formula  space group  system  functional  remark  result
bare W(110)  -  C atom (bonded to 3 H and Si; one of 3 alike) of intact adsorbed SiMe3Cl, coverage 0.88 per nm²  RPBE ΔSCF on r2SCAN+rVV10 geometries  its lab check passed, but had no case like this; at best metastable, as a reacted form is lower  binding energy E$_{b}$ of the carbon 1s level with respect to the Fermi energy after calibration to one experimental line 284.42 eV
gas-phase dissociative electron attachment e⁻ + BH2(NMe3) → BH2⁻ + NMe3  -  -  ωB97M-V//ωB97X-D3(BJ)  not checked against measurements; a ground state's spin is unsure  thermochemical reaction threshold ΔE(0 K) 1.39 eV
gaseous BCl2(NH3)  -  name: amminedichloroboron  binary-encounter-Bethe (BEB) theory on Hartree-Fock orbitals with an ωB97M-V threshold  not checked against measurements  peak total electron-impact ionisation cross-section 11.8 Å²; E(σ$_{max}$) for electron-impact ionization 68 eV
substitutional F at the O site in a-InGaZnO with In:Ga:Zn = 3:1:2  -  at an O site with original bond lengths of 1.93 and 1.94 Å (Zn–O) and 2.05 Å (In–O), E$_{F}$ at the CBM, relative to ½F$_{2}$ and ½O$_{2}$  hybrid DFT (HSE06)  a learned potential made the glass; not checked against measurements; one site in one model; in a larger cell the conduction band may take its electrons  defect formation energy, q = -1 0.82 eV
Al3Ni  Pnma  Ni vacancy  r2SCAN + transition-state theory with r2SCAN vibrations  this method missed its lab check on diffusion in compounds; a lower path may exist  log10 of the defect diffusion coefficient along the c axis in cm²/s at 300 °C -24.0
bare Ru(0001)  -  reaction Hf(NMe2)4 → C8H23HfN4* + H* (by C-H scission; Hf(NMe2)4 = tetrakis(dimethylamido)hafnium) at a full inhibitor layer of CF3COOH (bound by CF3COOH → C2O2F3* + ½ H2; 6.3 per nm²), 1.57 nm² cell, gas at 10 Pa  transition-state theory on r2SCAN+rVV10  not checked against measurements; a higher saddle may lie on the way; other bonds change too; the adsorbed precursor is ionized, so this holds only at about one per cell; the inhibitors move aside, over an unknown barrier; with estimated vibrations  Arrhenius E$_{a}$ of the reaction from the adsorbed state at 250 °C 2.62 eV; log₁₀ of the Arrhenius prefactor for the surface reaction starting from the adsorbed state, in s⁻¹, at 250 °C 8.6; base-10 logarithm of the unimolecular rate constant from the adsorbed state in s⁻¹ at 250 °C -16.6
amorphous In-Ga-Zn oxide (In:Ga:Zn = 2:1:2)  -  Zn atom (bonded to 4 O and 1 H; to 4 O without the defect; 1.75 Å from the defect) at interstitial H (charge -1; as H on metal; nearest metals Zn at 1.6 Å, Zn at 1.7 Å, Ga at 2.8 Å, Zn at 3.3 Å and Ga at 3.3 Å)  LAK on r2SCAN geometries  such values missed their lab check; a learned potential made the glass; usually not the lowest form at this charge  zinc-67 quadrupolar coupling C_Q 21.9 MHz
Si$_{3}$N$_{4}$ on (111)-oriented Si  -  Si atom (bonded to 4 N at 1.67 to 1.86 Å; 1.7 Å from the defect's centre; 1.5 Å into the amorphous Si3N4 from the interface) at an N dangling bond (backed by two Si) (charge 0; spin moment 1 μB; 0.8 Å into the amorphous Si3N4 from the interface) in a stack  r2SCAN ΔSCF on HSE06 geometries  atoms' shifts narrowly missed their lab check; one small model of the interface; the mean of any spin-split line; not converged with the cell's size; includes a move of the unpaired electrons, which photoemission may not show; the frozen core made Si's shifts 12% too large in test molecules  Si 2p core-level shift relative to the same atom in the defect-free structure -0.82 eV
a-InGaZnO (In:Ga:Zn = 1:1:2)  -  Zn atom (bonded to 4 O; 3.55 Å from the defect) at an O vacancy holding one H (charge -1; as H on metal; the missing O was bonded to 2 In and 2 Zn; nearest metals In at 1.7 Å, Zn at 1.9 Å, Zn at 2.0 Å, Zn at 2.6 Å and Zn at 3.3 Å)  DFT (r2SCAN)  not checked against measurements; a learned potential made the glass; it may ionize in a larger cell; metals trap two of the electrons, and in HSE06 such forms are almost never as stable as charge +1; includes a lasting rearrangement of the glass; without the cell's charged background, about 0.2 eV higher per unit of positive charge; with the core hole its sign may differ  initial-state chemical shift of the Zn 1s binding energy from its mean in the defect-free film 0.18 eV; Zn 1s binding energy shift in the initial-state approximation, relative to the same atom without the defect 0.07 eV
the gas-phase dissociative electron attachment e⁻ + VO(OH)2 → VO(OH)⁻ + OH  -  -  CCSD(T)//ωB97X-D3(BJ)  not checked against measurements; some of this molecule's thresholds have a large triples correction  thermochemical reaction threshold ΔE(0 K) 3.67 eV
SiOCH, modeled as methylated amorphous SiO$_{2}$ with 2.8 Si-CH$_{3}$ and 1.4 OH per nm²  -  reaction OH* + iPrOH → OiPr* + H2O (iPrOH = isopropanol), cell footprint 1.45 nm²  optB88-vdW//r2SCAN+rVV10  r2SCAN+rVV10 missed its lab check on barriers; one patch of a glass that a learned potential made; the slab may have a lower form  activation energy from the adsorbed state 1.35 eV; apparent activation energy relative to the separated reactants 0.39 eV
activated complex through which TaCl$_{5}$ and SiH$_{2}$Cl$_{2}$ exchange ligands in the gas phase to form TaHCl$_{4}$ and SiHCl$_{3}$  -  reaction path with 2S+1 = 1  ωB97X-D3(BJ)  -  bond-breaking Ta···Cl distance 2.54 Å; Ta-Cl Mayer bond order (breaking bond) 0.53; bond-breaking Si···H distance 1.66 Å; Si-H Mayer bond order (breaking bond) 0.45; forming Ta–H bond length 1.87 Å; Mayer bond order between the bond-forming Ta and H atoms 0.45
hydroxylated wurtzite ZnO(0001), with 5.6 bridging OH per nm²  -  C atom (in C2H5Zn; bonded to 3 H and C) of the adsorbed product of the step O-H* + ZnEt2 → O-ZnEt* + C2H6, coverage 0.92 per nm²  r2SCAN ΔSCF on r2SCAN+rVV10 geometries  not checked against measurements; the slab has an unscreened polarization field; the product may have lower forms  core-level C 1s binding-energy shift (relative to C bonded to 3 H and C in gaseous ZnEt2) -2.16 eV; initial-state part of the C 1s shift (relative to C bonded to 3 H and C in gaseous ZnEt2) -0.86 eV; final-state (screening) part of the C 1s shift (relative to C bonded to 3 H and C in gaseous ZnEt2) -1.30 eV
Al(CH$_{3}$)$_{2}$Cl + TaF$_{5}$ → Al(CH$_{3}$)$_{2}$ClF + TaF$_{4}$ reaction with all species adsorbed on Al-terminated Al$_{3}$Ta(110)  -  -  r2SCAN+rVV10//rev-vdW-DF2  the same calculation in rev-vdW-DF2 missed its lab check; further bonds break past the saddle  barrier height from the separately adsorbed reactants 0.30 eV
gas-phase reaction Rh(MeCp)(C2H4)2 + H2 → RhH(C2H4)2 + MeCpH  -  -  PBE0-D3(BJ)  not checked against measurements; the saddle lies below the separated products; oxidative addition wasn't searched  single-step enthalpy barrier at 298 K from separated reactants 153.7 kJ/mol; entropy change from separated reactants to the transition state of one step (298 K, 1 bar) -111 J/(mol K)
B(CH$_{3}$)$_{3}$ + Si$_{2}$H$_{6}$ → CH$_{3}$B(CH$_{3}$)SiH$_{3}$ + SiH$_{3}$CH$_{3}$ (silylation, gas phase)  -  -  transition-state theory with Eckart tunneling on PBE0-D3(BJ)//ωB97X-D3(BJ)  not checked against measurements  common logarithm of the high-pressure limiting rate coefficient in cm³ molecule⁻¹ s⁻¹ at 100 °C -37.1; common logarithm of the high-pressure limiting rate coefficient in cm³ molecule⁻¹ s⁻¹ at 200 °C -32.4; common logarithm of the high-pressure limiting rate coefficient in cm³ molecule⁻¹ s⁻¹ at 300 °C -29.3; common logarithm of the high-pressure limiting rate coefficient in cm³ molecule⁻¹ s⁻¹ at 400 °C -27.1
Ce-doped tetragonal ZrO$_{2}$ (P42/nmc) with 12.5% of the cation sites substituted  -  in-plane lattice fixed to the polar phase's (001) plane at 0% biaxial strain, most stable orientation of this phase, one Zr$_{28}$Ce$_{4}$O$_{64}$ special quasirandom structure  r2SCAN+rVV10  -  Born effective charge Z* of Ce (average) 5.45 e; Born effective charge Z* of Zr (average) 5.49 e; Born effective charge Z* of O (average) -2.74 e
the aqueous equilibrium [CuF(H2O)5]⁺ ⇌ [CuF(OH)(H2O)3] + H2O + H⁺  -  -  LC-ωPBE-D3(BJ)/SMD//B3LYP-D4 with no outer waters and a literature proton hydration energy  the same calculation in ωB97M-V/SMD missed its lab check; the method's mean absolute error on like measurements is 4.1 log units  pKa value at 25 °C 7.0
diamond-cubic Ge  Fd-3m  Zn on Ge's site, charge -2  hybrid DFT (HSE06)  -  separation between the zinc atom and each of its 4 nearest germanium atoms 2.39 Å; Zn–Ge bond-stretching stiffness for each of the 4 Ge atoms closest to Zn 6.4 eV/Å²
surface reaction NH$_{3}$(ads) + I(ads) → NH$_{2}$(ads) + HI(ads) on Mo(321)  -  -  r2SCAN+rVV10//rev-vdW-DF2  the same calculation in rev-vdW-DF2 missed its lab check  barrier height from the separately adsorbed reactants 1.60 eV
gas-phase reaction Cu(OAc) → Cu + OAc  -  -  PBE0-D3(BJ)  not checked against measurements  bond-breaking enthalpy at 298 K 310.9 kJ/mol; ΔS$_{rxn}$ at 298 K and 1 bar 125 J/(mol K)
loss of Cl⁺ from gas-phase ZrCl$_{3}$(NCO)⁺ leaving neutral ZrCl$_{2}$(NCO)  -  -  ωB97M-V//ωB97X-D3(BJ)  not checked against measurements  E$_{diss}$ at 0 K 6.95 eV
TiO$_{2}$ with a rutile-type crystal structure  -  commensurately strained (100) thin film on WO$_{2}$, film space group C2  r2SCAN+rVV10  not checked against measurements; one mode may be slightly unstable  strain energy relative to the unstrained cell 193.0 meV per formula unit; average biaxial stress (+ tensile, − compressive) -9.7 GPa; imposed in-plane lattice strain via the basal cell edge (+ = tensile) 6.62 %; in-plane strain ε$_{c}$ imposed through lattice constant c (tensile > 0) -6.06 %
gas-phase reaction ScCl3(AsH3) → ScCl3 + AsH3  -  -  ωB97M-V//PBE0-D3(BJ)  not checked against measurements  bond-breaking enthalpy at 298 K 73.6 kJ/mol; ΔG (298 K, 1 bar) 33 kJ/mol; ΔG (500 K, 1 bar) 4 kJ/mol; ΔG (700 K, 1 bar) -25 kJ/mol